Simulation summary

formula; space group; method; remark; result
Ti4HgGaN2; P-6m2, hexagonal; r2SCAN meta-GGA; -; ρλ product along the least favorable axis 49.0 ×10⁻¹⁶ Ω m²
BaAmCl6; R-3; HSE06 hybrid DFT; -; calculated band gap 1.84 eV
Nb2PTe2; R-3m, rhombohedral; r²SCAN+rVV10; metallic, and in good metals electrons carry most of the heat; "bulk-to-shear modulus ratio 2.06; longitudinal sound velocity 3.36 km s⁻¹; S-wave velocity V_S 1.82 km s⁻¹; average elastic wave velocity v_m 2.03 km s⁻¹; characteristic Debye temperature Θ 212 K; glass limit of κ_lat 0.48 W/m-K"
Y3Ni2Ge2; Immm, orthorhombic; r2SCAN meta-GGA; -; "absorption cross section per unit volume of a small sphere in water from 400 to 700 nm 22 μm²/μm³; absorption cross section per unit volume of a small sphere in water from 700 to 1350 nm 5.8 μm²/μm³"
MgAg5Ga2; I4/mmm, tetragonal; r2SCAN meta-GGA; -; ΔH_f -0.03 eV per atom
NiRuIr4; Pmmm, orthorhombic; r2SCAN meta-GGA; -; "NN Ir–Ir separation 2.57 Å; closest Ni–Ir contact distance 2.64 Å; closest Ru–Ir contact distance 2.69 Å"
CsUTe2; P6_3/mmc, hexagonal; r²SCAN+rVV10; -; "electron mass m* in the basal (ab) plane 0.34 m_0; electron effective mass m_e* along the c direction 44 m_0"
Li3Co(CO3)(PO4); P2_1/m, monoclinic; r²SCAN+U; -; "⟨q_Bader⟩(Li) 0.91 e; ⟨q_Bader⟩(Co) 1.45 e; ⟨q_Bader⟩(C) 2.35 e; ⟨q_Bader⟩(P) 3.87 e; ⟨q_Bader⟩(O) -1.49 e"